DFT results

| compound | functional | remark | result |
|---|---|---|---|
| amorphous Ge19Ag15S66 | r²SCAN+rVV10 | a learned potential made the glass | density ρ 3.615 g/cm³; elastic modulus (E) 25.5 GPa; average atomic coordination 3.04; average distance between bonded atoms 2.351 Å; ΔE_form -0.147 eV per atom |
| a-SiO2-B2O3-GeO2 (molar ratio 65.9:13.6:20.5) | r²SCAN+rVV10 | a learned potential made the glass | density ρ 2.467 g/cm³; elastic modulus (E) 49.5 GPa; ⟨CN_cation⟩ 3.75; average distance between bonded atoms 1.596 Å; ΔE_form -2.63 eV per atom |
| a-SiO2-P2O5-B2O3 (molar ratio 84.4:11.6:4) | r²SCAN+rVV10 | a learned potential made the glass | density ρ 2.217 g/cm³; elastic modulus (E) 55.7 GPa; ⟨CN_cation⟩ 3.99; average distance between bonded atoms 1.593 Å; ΔE_form -2.78 eV per atom |
| a-TiO2-Bi2O3-Nb2O5 (molar ratio 67.5:26.5:6) | r²SCAN+rVV10 | a learned potential made the glass | density ρ 6.362 g/cm³; elastic modulus (E) 87.3 GPa; ⟨CN_cation⟩ 5.79; average distance between bonded atoms 2.115 Å; ΔE_form -2.58 eV per atom |
| a-SiO2-Na2O-Al2O3 (molar ratio 73.4:13.9:12.7) | r²SCAN+rVV10 | a learned potential made the glass | density ρ 2.387 g/cm³; elastic modulus (E) 62.6 GPa; ⟨CN_cation⟩ 4.29; average distance between bonded atoms 1.874 Å; ΔE_form -2.92 eV per atom |
| amorphous Al50Si28Y22 oxynitride with 30% N | r²SCAN+rVV10 | a learned potential made the glass | density ρ 3.641 g/cm³; elastic modulus (E) 152 GPa; ⟨CN_cation⟩ 4.72; average distance between bonded atoms 1.955 Å; ΔE_form -2.70 eV per atom |
| a-Hf0.65Si0.35O0.8N0.8 | r²SCAN+rVV10 | a learned potential made the glass | density ρ 7.743 g/cm³; elastic modulus (E) 152 GPa; ⟨CN_cation⟩ 5.26; average distance between bonded atoms 2.027 Å; ΔE_form -2.42 eV per atom |
| a-As40Se60 | r²SCAN+rVV10 | a learned potential made the glass | density ρ 4.395 g/cm³; elastic modulus (E) 15.1 GPa; average atomic coordination 2.40; ΔE_form -0.0329 eV per atom |
| amorphous Fe56Co30P14 alloy | r²SCAN | a learned potential made the glass | density ρ 7.625 g/cm³; average atomic coordination 12.4; average distance between bonded atoms 2.549 Å; ΔE_form -0.0697 eV per atom |
| amorphous B32Cu31Zr19Nb18 alloy | r²SCAN | a learned potential made the glass | density ρ 7.210 g/cm³; average atomic coordination 11.1; average distance between bonded atoms 2.617 Å; ΔE_form -0.199 eV per atom |
| amorphous Zn52Si30Ga12Al6 oxide | r²SCAN+rVV10 | a learned potential made the glass | density ρ 4.173 g/cm³; elastic modulus (E) 87.8 GPa; ⟨CN_cation⟩ 4.15; average distance between bonded atoms 1.855 Å; ΔE_form -2.26 eV per atom |
| amorphous Si72Y23Al5 oxynitride with 72% N | r²SCAN+rVV10 | a learned potential made the glass | density ρ 3.581 g/cm³; elastic modulus (E) 162 GPa; ⟨CN_cation⟩ 4.51; average distance between bonded atoms 1.939 Å; ΔE_form -1.81 eV per atom |
| a-TiO2-Bi2O3 (molar ratio 86.4:13.6) | r²SCAN+rVV10 | a learned potential made the glass | density ρ 5.331 g/cm³; elastic modulus (E) 100 GPa; ⟨CN_cation⟩ 5.72; average distance between bonded atoms 2.044 Å; ΔE_form -2.91 eV per atom |
| a-S50Te45As5 | r²SCAN+rVV10 | a learned potential made the glass | density ρ 4.207 g/cm³; elastic modulus (E) 15.9 GPa; average atomic coordination 2.15; average distance between bonded atoms 2.466 Å; ΔE_form 0.114 eV per atom |
| a-Al0.5Si0.5O0.97N0.52 | r²SCAN+rVV10 | a learned potential made the glass | density ρ 2.913 g/cm³; elastic modulus (E) 159 GPa; ⟨CN_cation⟩ 4.17; average distance between bonded atoms 1.761 Å; ΔE_form -2.35 eV per atom |
| a-Se60Te25Ag15 | r²SCAN+rVV10 | a learned potential made the glass | density ρ 5.581 g/cm³; elastic modulus (E) 22.1 GPa; average atomic coordination 2.94; average distance between bonded atoms 2.635 Å; ΔE_form 0.0648 eV per atom |
| amorphous Co40Fe35Nb17B8 alloy | r²SCAN | a learned potential made the glass | density ρ 8.232 g/cm³; average atomic coordination 12.3; average distance between bonded atoms 2.579 Å; ΔE_form 0.0642 eV per atom |
| a-ZrO2-TiO2 (49 mol% TiO2, balance ZrO2) | r²SCAN+rVV10 | a learned potential made the glass | density ρ 4.801 g/cm³; elastic modulus (E) 137 GPa; ⟨CN_cation⟩ 6.21; average distance between bonded atoms 2.054 Å; ΔE_form -3.49 eV per atom |
| amorphous As50Sb5Te45 | r²SCAN+rVV10 | a learned potential made the glass | density ρ 5.400 g/cm³; elastic modulus (E) 20.9 GPa; average atomic coordination 2.60; ΔE_form 0.110 eV per atom |
| a-Ta2O5-La2O3-HfO2 (molar ratio 47.6:42.9:9.5) | r²SCAN+rVV10 | a learned potential made the glass | density ρ 7.373 g/cm³; elastic modulus (E) 82.1 GPa; ⟨CN_cation⟩ 6.54; average distance between bonded atoms 2.252 Å; ΔE_form -3.44 eV per atom |
| a-TiO2-Bi2O3 (molar ratio 85.1:14.9) | r²SCAN+rVV10 | a learned potential made the glass | density ρ 5.444 g/cm³; elastic modulus (E) 92.2 GPa; ⟨CN_cation⟩ 5.70; average distance between bonded atoms 2.051 Å; ΔE_form -2.88 eV per atom |
| a-SiO2-Y2O3 (molar ratio 78:22) | a learned potential | - | density ρ 3.290 g/cm³; number density of atoms 70.62 atoms/nm³; ⟨CN_cation⟩ 4.884 |
| amorphous Ga2O3/In2O3-doped SnO2 (8.8 mol% Ga2O3 and 8.2 mol% In2O3) | r²SCAN+rVV10 | a learned potential made the glass | density ρ 6.472 g/cm³; elastic modulus (E) 128 GPa; ⟨CN_cation⟩ 5.68; average distance between bonded atoms 2.062 Å; ΔE_form -1.78 eV per atom |
| amorphous Co72B22Cr6 alloy | r²SCAN | a learned potential made the glass | density ρ 8.148 g/cm³; average atomic coordination 12.2; average distance between bonded atoms 2.402 Å; ΔE_form 0.0509 eV per atom |